formula  case  functional  remark  result
reaction MoF$_6$(g) + 7/6 Si$_3$H$_8$(g) → MoSi$_2$(s) + 3/2 SiF$_4$(g) + 14/3 H$_2$(g), per MoF$_6$ consumed  -  ωB97M(2) with measured sublimation enthalpies and rev-vdW-DF2's formation energy of the solid  the same calculation in ωB97M-V missed its lab check  enthalpy of reaction at 298 K -10.40 eV
the gas-phase dissociative ionization e⁻ + Li(MeCp) → Li⁺ + MeCp + 2 e⁻  -  PBE0-D3(BJ)//ωB97X-D3(BJ)  not checked against measurements  0 K thermochemical limit for the reaction 8.92 eV
Si(C$_2$H$_3$NO$_2$)(OH)$_3$⁻ (aq)  trigonal bipyramidal, singlet, ligand bound by 1 O on N and 1 carbonyl O; ligand, in any protonation state: acetohydroxamate  B3LYP-D4/C-PCM with no outer waters  -  length of the O–H bond to the most positive H atom 0.968 angstrom; zero point energy E$_{ZP}$ 262.6 kJ/mol; number of atoms directly bonded to the silicon atom 5
gaseous TeBr4⁺  doublet, cation of: tellurium tetrabromide  ωB97X-D3(BJ)  -  ZPVE 0.084 eV; harmonic frequency of the softest vibrational mode 50 1/cm; ω$_{max}$ (harmonic) 307 1/cm